Simulation summary

[BEEF-vdW] Ca2FeNi3P4 (P-4m2) (remark: not the ground state): DOS near EF (about ±0.2 eV) = 0.543 states/eV per atom, spin polarisation near the Fermi level = 12.28 %, highest spin moment of any atom = 1.395 μ_B
[rMS-RPBEl] Ta3MoN2 (P3m1), -1.5% biaxial strain in the (0001) plane: DOS near EF (about ±0.2 eV) = 0.498 states/eV per atom, energy relative to the unstrained structure = 4.681 meV/atom, average in-plane stress (tensile positive) = -3.765 GPa
[DFT-HSE06] Co3Pd2Pt3 (P3m1): DOS near EF (about ±0.2 eV) = 0.515 states/eV per atom, spin polarisation near the Fermi level = -50.02 %, highest spin moment of any atom = 2.321 μ_B
[DFT-PBEsol] Zr2MoCoIr2Si3 (Amm2), on the lattice of Ti2MoCoIr2Si3: DOS near EF (about ±0.2 eV) = 0.643 states/eV per atom
[DFT-r2SCAN] MoZr2Mg (P4/mmm): DOS near EF (about ±0.2 eV) = 0.895 states/eV per atom, mean Fermi velocity ⟨vF⟩ = 3.360 10⁵ m/s
[DFT-r2SCAN] SnGa3Zn4Sr2 (P-4m2), biaxial ε∥ = -2.4%, (110) plane: DOS near EF (about ±0.2 eV) = 0.342 states/eV per atom, energy relative to the unstrained structure = 8.552 meV/atom, average in-plane stress (tensile positive) = -2.782 GPa
[DFT-HSE06] AgHf2 (Cmmm): DOS near EF (about ±0.2 eV) = 1.020 states/eV per atom
[optB88-vdW] rock-salt TaC (Fm-3m): DOS near EF (about ±0.2 eV) = 0.321 states/eV per atom, mean Fermi velocity ⟨vF⟩ = 9.340 10⁵ m/s
[DFT (LDA)] ZrSrSb (I4/mmm), biaxial ε∥ = +2.4%, (001) plane: DOS near EF (about ±0.2 eV) = 0.965 states/eV per atom, average in-plane stress (tensile positive) = 2.485 GPa
[DFT-PBEsol] AlMo4Ti (C2/m), uniaxial strain ∥ [001]: +1.5%: DOS near EF (about ±0.2 eV) = 0.833 states/eV per atom, energy relative to the unstrained structure = 2.526 meV/atom, uniaxial stress σ (positive in tension) = 3.610 GPa
[DFT-PBEsol] WAs2 (C2/m), biaxial ε∥ = +1.6%, (001) plane: DOS near EF (about ±0.2 eV) = 0.421 states/eV per atom, energy relative to the unstrained structure = 7.492 meV/atom, average in-plane stress (tensile positive) = 4.421 GPa
[DFT-r2SCAN] RhCoBr6 (R-3): DOS near EF (about ±0.2 eV) = 0.648 states/eV per atom, spin polarisation near the Fermi level = -43.45 %, highest spin moment of any atom = 2.541 μ_B
[DFT-PBEsol] AlHf2C (P63/mmc), lattice fixed to that of Ta2AlC: DOS near EF (about ±0.2 eV) = 0.378 states/eV per atom, VRH shear modulus G = 137.0 GPa, VRH Young's modulus = 345.9 GPa, single-crystal elastic constant C11 = 415.9 GPa, single-crystal elastic constant C12 = 136.2 GPa, single-crystal elastic constant C13 = 171.1 GPa
[r²SCAN+SOC] Y2LaCaTe4 (P2/m): DOS near EF (about ±0.2 eV) = 0.527 states/eV per atom
[r²SCAN+rVV10] Al3Fe2RhZr3 (P-62m): DOS near EF (about ±0.2 eV) = 0.722 states/eV per atom
[DFT (LDA)] PdCr2Se6 (P-31m), pressurized to 2 GPa: DOS near EF (about ±0.2 eV) = 0.523 states/eV per atom, spin polarisation near the Fermi level = 56.75 %, highest spin moment of any atom = 2.220 μ_B
[optB86b-vdW] TlPtSe (C2/m): DOS near EF (about ±0.2 eV) = 0.177 states/eV per atom
[optB88-vdW] Sr2TeSeS2 (Pm): DOS near EF (about ±0.2 eV) = 0.188 states/eV per atom
[WC] FeCoAs (F-43m): DOS near EF (about ±0.2 eV) = 1.214 states/eV per atom, mean Fermi velocity ⟨vF⟩ = 2.673 10⁵ m/s, spin polarisation near the Fermi level = -60.45 %, highest spin moment of any atom = 1.143 μ_B
[r²SCAN+rVV10] C2GeSi (R3m), pressurized to 2 GPa: DOS near EF (about ±0.2 eV) = 0.216 states/eV per atom
[DFT (LDA)] CaRhC (P42/mmc): DOS near EF (about ±0.2 eV) = 0.526 states/eV per atom
[WC] NiW2Ta3 (Cmmm): DOS near EF (about ±0.2 eV) = 0.900 states/eV per atom
[DFT-PBEsol] Ti2WAl (P4/mmm): DOS near EF (about ±0.2 eV) = 0.598 states/eV per atom, mean Fermi velocity ⟨vF⟩ = 3.929 10⁵ m/s, VRH shear modulus G = 78.89 GPa, VRH Young's modulus = 202.1 GPa, single-crystal elastic constant C11 = 254.0 GPa, single-crystal elastic constant C12 = 119.0 GPa
[MS-B86bl] Ag4PdCa5 (P4/mmm), uniaxial strain ∥ [100]: +1%: DOS near EF (about ±0.2 eV) = 0.571 states/eV per atom
[DFT-HSE06] Ir2UGe2 (I4/mmm), biaxial ε∥ = +2%, (001) plane (remark: not the ground state): DOS near EF (about ±0.2 eV) = 0.352 states/eV per atom, spin polarisation near the Fermi level = 31.16 %, highest spin moment of any atom = 2.731 μ_B
[DFT-PBEsol] Ti3WHfC5 (R3m), pressurized to 6 GPa: DOS near EF (about ±0.2 eV) = 0.253 states/eV per atom
[DFT-HSE06] NiCo3Mn4 (I4/mmm): DOS near EF (about ±0.2 eV) = 0.589 states/eV per atom, spin polarisation near the Fermi level = -62.67 %, highest spin moment of any atom = 3.580 μ_B
[DFT (LDA)] In4AgTa5 (P4/mmm), pressurized to 4 GPa: DOS near EF (about ±0.2 eV) = 0.577 states/eV per atom
[r²SCAN+SOC] NiPdGe2 (P21/m), pressurized to 6 GPa: DOS near EF (about ±0.2 eV) = 0.308 states/eV per atom
[HSE12s] NbTaPtTe6 (Cm), biaxial ε∥ = -1.5%, (001) plane: DOS near EF (about ±0.2 eV) = 0.199 states/eV per atom
[rMS-RPBEl] SnGeSi (P-3m1): DOS near EF (about ±0.2 eV) = 0.190 states/eV per atom
[DFT-PBEsol] IrAg2Cu2Al5 (Cm): DOS near EF (about ±0.2 eV) = 0.278 states/eV per atom